First-principles data

solid Ce(C5HMe4)3 (C5HMe4 has SMILES Cc1c(C)c(C)[cH-]c1C), molecular crystal, space group R-3, 2 formula units per primitive cell by rev-vdW-DF2 (remark: this method missed its lab check on differences between like compounds; probably too high, as the crystal has no thermal expansion or disorder) => sublimation entropy at 298 K and 1 bar 238 J/(mol K)
diamond cubic Si, N–vacancy defect pair (N$_{Si}$–V$_{Si}$), charge 0, spin 1/2, about Cs symmetry, nucleus: Si with 3 Si at 2.33 to 2.34 Å, with the most spin by HSE06 (remark: the isotropic part lacks core polarization) => principal ²⁹Si hyperfine value (smallest in size) -236 MHz, principal ²⁹Si hyperfine value (middle in size) -236 MHz, principal ²⁹Si hyperfine value (largest in size) -407 MHz
clean Ru(0001) surface, C atom (in C9H10O3Ru; bonded to O and Ru, and to 3 Ru of the surface) of reacted tricarbonyl(2,3-dimethylbutadiene)ruthenium (split into C8H10O2Ru (on Ru) and CO (on Ru)), coverage 0.99 per nm² by PBEsol ΔSCF on r2SCAN+rVV10 geometries (remark: not checked against measurements; other products may be lower) => core-level C 1s binding-energy shift (relative to C bonded to O and Ru in gaseous Ru(dmbd)(CO)3, after adding the adsorbate-free surface's work function) -2.50 eV
corundum-type Ga$_2$O$_3$, H at an interstitial site (H$_{i}$), in the growth that favours it most, with chemical potentials relative to the elements of -0.71 eV for H by r2SCAN with HSE06 band edges (remark: not checked against measurements) => formation energy with Fermi level at valence band top (charge +1) -1.82 eV, formation energy with Fermi level at valence band top (charge -1) 7.79 eV, formation energy with Fermi level in mid gap 0.50 eV
SiH2F2 adsorbed on Si-terminated Mo3Si(110) by detailed balance with unit sticking on r2SCAN+rVV10//rev-vdW-DF2 (remark: the same calculation in rev-vdW-DF2 missed its lab check on binding energies) => log10 of the desorption rate constant in s⁻¹ (200 °C) 0.1, log10 of the desorption rate constant in s⁻¹ (300 °C) 3.0, log10 of the desorption rate constant in s⁻¹ (400 °C) 5.1
bixbyite In2O3 (space group Ia-3), Al on In's site next to C on O's site, charge +2, C1 symmetry by HSE06 at r2SCAN's lattice (remark: the structure may be metastable in r2SCAN) => mean distance from C to 2 O neighbours (for the defect's C) 1.276 Å, mean distance from Al to 3 O neighbours (for the defect's Al) 1.780 Å
SiH$_2$F$_2$* → SiH$_2$F* + F* on Mo(110) by harmonic transition-state theory on r2SCAN+rVV10//rev-vdW-DF2 (remark: the same calculation in rev-vdW-DF2 missed its lab check on barriers; it probably has a faster way to split) => log10 of the forward rate constant in s⁻¹ (200 °C) 7.1, log10 of the forward rate constant in s⁻¹ (300 °C) 8.1, log10 of the forward rate constant in s⁻¹ (400 °C) 8.8, log10 of the backward rate constant in s⁻¹ (300 °C, per site at unit coverages) 6.8, log10 of the reaction probability per collision from the gas (300 °C) 0.0
a-HfO$_2$ surface, F surface density 6.7 nm⁻², ligand transfer F* + NbCl5 → Cl* + NbFCl4, which hands Cl to a top Hf atom (originally bonded to 5 F and 1 O), 1.19 nm² cell by r2SCAN+rVV10 (remark: one patch of a glass that a learned potential made; the ligand ends on another atom; the surface is metastable, as it has a lower form) => Cl-Hf distance in the product between the atoms that were meant to bond 3.38 Å
RhCl(CO)$_2$(a) → RhCl(CO)(a) + CO(a) on chlorine-precovered rhodium (111) at 6.0 Cl nm⁻², 1.01 nm² cell by optB88-vdW//rev-vdW-DF2 (remark: the same calculation in rev-vdW-DF2 missed its lab check on clean surfaces' barriers; an adsorbed state may be short-lived) => activation barrier from the adsorbed reactant 0.50 eV
pseudomorphic In0.5Ga0.5As on InP(001), As atom (bonded to 2 Ga at 2.49 Å and 2 In at 2.62 Å; 9.6 Å into the In0.5Ga0.5As from the interface) in a stack by r2SCAN ΔSCF on HSE06 geometries (remark: atoms' shifts narrowly missed their lab check; one small model of the interface; the alloy is an ordered stand-in) => core-level As 3d binding-energy shift (relative to the mean line inside the In0.5Ga0.5As) 0.00 eV
tetragonal (P42/nmc) Hf0.5Zr0.5O2 with Er on 18.8% of the cation sites and compensating vacancies on 4.69% of the O sites, stress-free, one quasi-random Hf13Zr13Er6O61 cell by r2SCAN+rVV10 (remark: the tetragonal cell is distorted, and is tetragonal only on average; nearer to cubic than to tetragonal) => mean Bader charge of Er 2.23 e, mean Bader charge of Hf 2.73 e, mean Bader charge of Zr 2.69 e, mean Bader charge of O -1.37 e
elementary step CH$_3$CH$_2$C* → CH$_3$CHC* + H* on the Si-terminated (011) surface of IrSi (axes b < a < c) by optB88-vdW//rev-vdW-DF2 (remark: the same calculation in rev-vdW-DF2 missed its lab check) => activation barrier from the adsorbed reactant 1.11 eV